[r²SCAN with HSE06 band edges] tetragonal yttrium oxyfluoride in P4/nmm, substitutional Zr impurity at the Y site, in the growth limit that most favours this defect: ΔH_f (E_F = E_VBM + E_g/2) = -0.35 eV
[r²SCAN+rVV10 with HSE06 band edges] zinc-blende magnesium telluride, substitutional Pr impurity at the Mg site (remark: further charges may be stable): luminescence band width at 300 K for capture of a hole by the defect with charge 0 = 0.25 eV
[r²SCAN] monoclinic hafnium oxide in P2_1/c, complex formed by a substitutional Lu impurity at the Hf site and a substitutional Zr impurity at the Hf site: binding energy ((Lu_Hf–Zr_Hf) (q = -1) from Lu_Hf (q = -1) + Zr_Hf (q = 0), energy released on pairing) = 0.02 eV
[r²SCAN+rVV10 with HSE06 band edges] Mg3TeSe2 in Cc, Se self-interstitial: N_unpaired (q = +2) = 0.00, N_unpaired (q = +1) = 1, N_unpaired (q = 0) = 0.00, N_unpaired (q = -2) = 0.00
[r²SCAN with HSE06 band edges] Rb2Na3ReO6 in C2/m, Rb vacancy, in the growth limit that most favours this defect: ΔE_f(q = +3) with the Fermi energy at the VBM = -0.80 eV, ΔE_f(q = +2) with the Fermi energy at the VBM = -0.41 eV, ΔE_f(q = +1) with the Fermi energy at the VBM = 0.38 eV, ΔE_f(q = 0) with the Fermi energy at the VBM = 1.17 eV, ΔE_f(q = -1) with the Fermi energy at the VBM = 2.70 eV
[r²SCAN with HSE06 band edges] Sr2Ge3O8 in C2/m, O vacancy, site 8j at 0.09 0.22 0.88 (remark: further charges may be stable): (+2/0) CTL above the VBM = 2.76 eV, (+2/0) CTL below the CBM = 1.91 eV
[r²SCAN] ferroelectric lithium niobate in R3c, self-trapped electron polaron: polaron stabilization energy = 0.37 eV, trap level below the conduction band edge = 0.99 eV, lattice distortion energy = 0.62 eV
[r²SCAN] Sc0.2Lu1.8Si2O7 in C2/m, random mixed crystal: formation enthalpy = -3.48 eV per atom
[r²SCAN] ScPd1.5Ni0.5Sn in Fm-3m, random mixed crystal: formation enthalpy = -0.79 eV per atom
[r²SCAN with HSE06 band edges] BeSnP2 in I-42d, Al on Sn's site, in the growth that favours it most: ΔE_f(q = 0) with the Fermi energy at the VBM = 0.88 eV, ΔE_f(q = -1) with the Fermi energy at the VBM = 0.92 eV
[r²SCAN with HSE06 band edges] LaSeF in P63/mmc, Br on Se's site: (+1/0) CTL above the VBM = 2.61 eV, (+1/0) CTL below the CBM = 0.02 eV
[r²SCAN+U] LaTi0.125Y0.875O3 in Pnma, random alloy: average volume per atom = 14.9 Å3/atom